Simulation summary

Mg3ZnSe4 in No. 38 (ε_biax = +1% in the (010) plane) was studied in optPBE-vdW, where its volume equals 28 Å³ per atom.
Within CHGNet 0.3.0 (machine-learned potential), AlNi in No. 166 is found to have a lowest optical phonon at the zone centre (negative if imaginary) of 122.9 cm⁻¹.
ZrTe in P-6m2 (+2.4% biaxial strain in the (10-10) plane, other dimensions held) was studied in rSCAN, where its density of states within about 0.2 eV of the Fermi level equals 0.151 states/eV per atom, its mean Fermi velocity equals 2.799 10⁵ m/s, its energy relative to the unstrained cell equals 20.05 meV/atom and its mean in-plane stress, positive in tension equals 5.285 GPa.
Within r2SCAN+D4, Mg2AgInSe4 in No. 121 (at a pressure of 4 GPa) is found to have a calculated band gap of 1.9 eV.
In5Al2As5P2 in R3m was studied in GGA-PBEsol (remark: doubtful), where its lattice thermal conductivity along the c axis at 300 K equals 10.05 W/(m K).
Within SCAN0, Li2SnO3 in Cmmm is found to have a calculated smallest direct gap of 5.551 eV.
NbPd in No. 51 (keeping the VPd lattice) was studied in HSE, where its calculated band gap equals 0.0 eV.
Within r²SCAN, Mg2SnGeN4 in Pmn21 (-1% uniaxial strain along [100]) is found to have a longest distance from Ge to its first shell of neighbours of 1.877 Å and a mean transverse strain of 0.242 %.
Within MGGAC, BeTe in No. 216 is found to have a calculated smallest direct gap of 4.631 eV. As measured, BeTe (F-43m) has a smallest direct gap of 4.2 eV.
Within MACE-MPA-0 (machine-learned potential), BeZn3Te4 in No. 121 is found to have a formation energy of -0.5 eV per atom.
InZn4Al2 in No. 12 was studied in GGA-PBEsol, where its lowest optical phonon at the zone centre (negative if imaginary) equals 49.05 cm⁻¹, its electron-phonon coupling constant λ equals 0.786 and its electrons' mean free path at 300 K equals 7.728 nm.
Within TASK, In4AlAs5 in I-4m2 is found to have a calculated smallest direct gap of 1.048 eV.
Ba4PI4Br in No. 12 was studied in DFT-LDA (remark: doubtful: it includes the strain energy of another functional's geometry), where its formation energy equals -2.0 eV per atom.
Within r²SCAN, Cs2Cd2SnTe4 in No. 12 is found to have a formation energy of -0.8 eV per atom.
Within GGA-PBEsol, NbMo5PtAg in No. 25 is found to have a density of states within about 0.2 eV of the Fermi level of 1.045 states/eV per atom, a shear modulus (Hill average) of 72.37 GPa, a Young's modulus (Hill average) of 198.2 GPa, a Poisson's ratio (Hill average) of 0.369, a longitudinal speed of sound in a polycrystal of 5.472 km/s and a transverse speed of sound in a polycrystal of 2.493 km/s.
Within optB88-vdW, Ba4CuAg7 in Fmm2 (remark: doubtful: it includes the strain energy of another functional's geometry) is found to have a formation energy of -0.3 eV per atom.